Calculated properties

| compound | symmetry | method | net magnetic moment [μB per atom] |
|---|---|---|---|
| K2La8O8Te5 | I4/mmm | r²SCAN | 0.00 |
| AgGa15As15I | P3m1 | r2SCANh | 0.00 |
| Tl2W3O12 | C2/c | r2SCAN+U | 0.00 |
| Rb3NbO4 | P213 | HSE | 0.00 |
| K3GaSb2 | Ibam | r2SCAN+rVV10 | 0.00 |
| HgZn2BeO4 | Pmn21 | HSE | 0.00 |
| Nb10S16F3 | P3m1 | r2SCAN+rVV10 | 0.00 |
| Mg3BeAl4Si4C9 | Cmcm | r²SCAN | 0.00 |
| CuPtO2 | Pmmm | r²SCAN | 0.00 |
| InGaI3 | P21/m | r2SCAN+rVV10 | 0.00 |
| RhPdAuIn2 | Amm2 | r2SCAN+rVV10 | 0.00 |
| TlAs | F-43m | r2SCAN+rVV10 | 0.00 |
| KMnP3O9 | P-6c2 | r2SCAN+U | 0.00 |
| Au2Al3Pb | P4/nmm | r²SCAN | 0.00 |
| BaTh2(CN2)2N2 | R-3m | r²SCAN | 0.00 |
| CsLuAu2Sb2 | P-3m1 | r²SCAN | 0.00 |